formula & system & method & remark & result \\
\hline
interstitial H in amorphous InGaZnO4 of low density (5.24 g/cm³) & charge +1, as a hydroxyl whose O is bonded to Zn at 1.97 Å, Zn at 2.17 Å, In at 2.20 Å, with the next O 2.48 Å from H & DFT-r2SCAN & a learned potential made the glass; this method's wavenumbers just missed their lab check & harmonic O-H stretch wavenumber 3676 cm-1; O-H bond length 0.970 Å; Bader charge of H 0.58 e \\
single Rh atom on freestanding pristine graphene & - & r2SCAN+rVV10 & not checked against measurements; assumes that the spin changes freely & barrier to pass through the sheet from where it lands 8.46 eV \\
Ru solute atom at the [1-10]-axis Σ3 symmetric tilt CSL boundary on the (112) plane of bcc Mo & ground-state solute position, one solute per 0.73 nm² of boundary & DFT-r2SCAN & - & shortest Ru-Mo distance from the solute 2.68 Å; Bader charge of the Ru solute -0.85 e; Voronoi volume of the Ru solute 15.7 Å³ \\
bare (-111) surface of monoclinic ZrO2 & N atom (in H6NSi2; bonded to 2 Si, and to Zr of the surface) of reacted trisilylamine (split into SiH3 (on O) and H6NSi2 (on Zr)), at a coverage of 0.75/nm² & PBEsol ΔSCF on r2SCAN+rVV10 geometries & its lab check passed, but had no case like this; other products may be lower & core-level N 1s binding energy (from the vacuum level of the adsorbate-free surface, calibrated to one measured line) 401.87 eV \\